First-principles data

Compound	Space group	Case	Functional	Remark	Result
Sr6AuZn	I4/mmm	-	r2SCAN	-	D(E_F) 0.59 per eV per atom
Sr2AuGa7	P4mm	Au-197 Mossbauer data	r2SCAN	-	Au quadrupole splitting -1.46 mm/s; V_zz at the Au nucleus -13.7 ×10²¹ V/m²; EFG asymmetry parameter η at the Au site 0.00
Ba2Ti4O9F2	C2/m	Cl on O's site, site 2a at 0 0 0, in the growth that favours it most	r²SCAN with HSE06 band edges	further charges may be stable	formation energy in the +1 charge state with the Fermi level at the valence band maximum -1.42 eV
normal spinel Mg2TiO4	Fd-3m	Al on Ti's site, in the growth that favours it most	r²SCAN with HSE06 band edges	further charges may be stable	formation energy ΔE_f with the Fermi level at the center of the bandgap 0.47 eV
NbV2Fe3	P4/mmm	-	r2SCAN	-	spin stiffness D 1680 meV Å²; exchange constant A 26 pJ/m
KOsONCl5	P21/m	Os-189 Mossbauer data	r²SCAN+rVV10	-	nuclear quadrupole coupling constant of osmium -19.63 mm/s; V_zz at the Os nucleus -27.6 ×10²¹ V/m²; EFG asymmetry parameter η at the Os site 0.01
Ca3Al2Ge3O12	Ia-3d	temperature: 300 K	r2SCAN	-	phonon frequency below which 50% of the heat is carried for a grain size of 100 nm 101 1/cm; phonon frequency below which 90% of the heat is carried for a grain size of 100 nm 226 1/cm
La8Ir2In	C2/m	Ir-193 Mossbauer data	r2SCAN	-	Ir quadrupole splitting 2.67 mm/s; V_zz at the Ir nucleus 15.1 ×10²¹ V/m²; EFG asymmetry parameter η at the Ir site 0.97
AgAuCl2	C2/m	Au-197 Mossbauer data	r²SCAN+rVV10	-	Au quadrupole splitting -3.89 mm/s; V_zz at the Au nucleus -36.6 ×10²¹ V/m²; EFG asymmetry parameter η at the Au site 0.06
m-zirconium oxide	-	Ca-N pair (Ca_{Zr}–N_{O})	r2SCAN	-	(2+/3+) thermodynamic transition level above the valence band edge 0.44 eV; (1+/2+) thermodynamic transition level above the valence band edge 0.96 eV
tetragonal ZnSnP2(100)/tetragonal AlInAs2(001) [zincblende (100)] heterojunction, lattice match 3	-	-	HSE06	not checked against measurements	VBM of ZnSnP2 relative to AlInAs2 -0.10 eV
NdBi2O4I	P4/mmm	-	r2SCAN	4f levels left out	calculated band-gap energy (incl. SOC) 1.24 eV; calculated lowest direct bandgap including spin-orbit interaction 1.43 eV
Ir3Ga7	Im-3m	Ir-193 Mossbauer data	r2SCAN	-	Ir quadrupole splitting -2.92 mm/s; V_zz at the Ir nucleus -19.0 ×10²¹ V/m²; EFG asymmetry parameter η at the Ir site 0.00
IrPt2Cu	Cmmm	-	r2SCAN	-	V_zz at the Ir nucleus 6.68 ×10²¹ V/m²; EFG asymmetry parameter η at the Ir site 0.14; Ir quadrupolar coupling constant C_Q (absolute value) 132 MHz; position of the highest-frequency peak in the iridium NQR spectrum 66.1 MHz; V_zz at the Pt nucleus 2.84 ×10²¹ V/m²; EFG asymmetry parameter η at the Pt site 0.65
NaVO2F2	P21	-	r2SCAN	-	root-mean-square displacement of sodium atoms along a at 298 K 0.131 angstrom; Na rms displacement from equilibrium along b, ⟨u_b²⟩^(1/2), at 298 K 0.110 angstrom; r.m.s. amplitude of thermal vibration of Na along the c-axis at T = 298 K 0.123 angstrom; root-mean-square displacement of vanadium atoms along a at 298 K 0.088 angstrom; V rms displacement from equilibrium along b, ⟨u_b²⟩^(1/2), at 298 K 0.075 angstrom; r.m.s. amplitude of thermal vibration of V along the c-axis at T = 298 K 0.094 angstrom
Sr10(PO4)6S	P-3	at 300 K	r2SCAN	-	heat-capacity-weighted phonon–phonon linewidth in per cent of frequency 3.6
BaPdF5	C2/c	-	r²SCAN shifted to the HSE06 gap	-	ν_d 4.0
trigermanium tetranitride (Ge3N4)	I-43d	temperature: 600 K	r2SCAN	-	phonon frequency below which 50% of the heat is carried for a grain size of 100 nm 160 1/cm; phonon frequency below which 90% of the heat is carried for a grain size of 100 nm 315 1/cm
Y(SeO4)F	C2/m	temperature: 300 K	r2SCAN	-	grain-interior phonon thermal conductivity parallel to a at 100 nm grain size 2.8 W/(m K); lattice thermal conductivity κ_L of an individual 100 nm crystallite along the b axis 2.2 W/(m K); lattice thermal conductivity κ_L of an individual 100 nm crystallite along the c axis 2.4 W/(m K)
α-NaFeO2-type KBiS2(10-14)/hexagonal WSe2(0001) heterojunction	-	-	r²SCAN+rVV10 with HSE06 band edges	this method missed its lab check	CBM of KBiS2 relative to WSe2 0.06 eV
La2AuAl3	Fmmm	-	r2SCAN	-	V_zz at the Au nucleus 45.8 ×10²¹ V/m²; EFG asymmetry parameter η at the Au site 0.01; Au quadrupolar coupling constant C_Q (absolute value) 605 MHz; position of the highest-frequency peak in the gold NQR spectrum 303 MHz
tetragonal germanium oxide	-	vacancy on the Ge sublattice	HSE06	-	(1+/2+) thermodynamic transition level above the valence band edge 0.21 eV; (1+/2+) thermodynamic transition level below the conduction band edge 3.52 eV
Ca2Rh3IrGa4	P-4m2	-	r2SCAN	-	Ir quadrupolar coupling constant C_Q (absolute value) 513 MHz; position of the highest-frequency peak in the iridium NQR spectrum 257 MHz
rutile tin(IV) oxide	P42/mnm	K at the Sn position, growth conditions giving the lowest defect formation energy	r²SCAN with HSE06 band edges	further charges may be stable	formation energy ΔE_f with the Fermi level at the center of the bandgap 8.47 eV
CoPt5	Cmmm	neutral vacancy on the Pt sublattice, Wyckoff position 2c at (0.5, 0, 0.5), Pt-rich limit	r2SCAN	ends as Co on Pt's site beside a vacancy of Co	Δμ_tot -1.5 μB
Cu3Ta7O19	P63/m	-	r²SCAN + SOC	The undoped crystal's own electrons and holes change the coefficient by 10 μV/K or more up to 10¹⁸ per cm³ at 900 K, and the second set's often at heavier doping and lower temperature too. Those values hang on the gap, and on giving electrons and holes the same relaxation time. r2SCAN usually makes a gap too narrow. In the DFT code and without spin-orbit coupling, HSE06 gives these bands a gap of 2.45 eV	intrinsic carrier concentration at 600 K 7.7e+14 cm^-3
Al(111)/LiTaO3(11−20) interface	-	-	r²SCAN+rVV10 with HSE06 band edges	-	n-type Schottky barrier 0.68 eV
Ta3CrAl2C2	P3m1	-	r²SCAN + SOC	-	m_L(Cr) with spins along the c direction 0.012 μB; chromium orbital moment m_orb for S ∥ a 0.023 μB
Rb6Au3O	R-3	-	r2SCAN	-	V_zz at the Au nucleus -2.78 ×10²¹ V/m²; EFG asymmetry parameter η at the Au site 0.40; Au quadrupolar coupling constant C_Q (absolute value) 36.7 MHz; position of the highest-frequency peak in the gold NQR spectrum 18.9 MHz
Ba3AuSn3	C2/m	Au-197 Mossbauer data	r2SCAN	-	Au quadrupole splitting 4.10 mm/s; V_zz at the Au nucleus 38.5 ×10²¹ V/m²; EFG asymmetry parameter η at the Au site 0.13
Ag2Cr2TiS6	P-31m	-	r²SCAN + SOC	-	m_L(Cr) with spins along the c direction -0.018 μB; m_orb(Cr) for M ∥ [1 −1 0] -0.019 μB
La12Co6Ni	Im-3	-	r²SCAN + SOC	-	m_L(La) with spins along the c direction -0.005 μB; m_L(Ni) with spins along the c direction 0.028 μB; La orbital moment for magnetization along the b axis -0.004 μB; Ni orbital moment for magnetization along the b axis 0.026 μB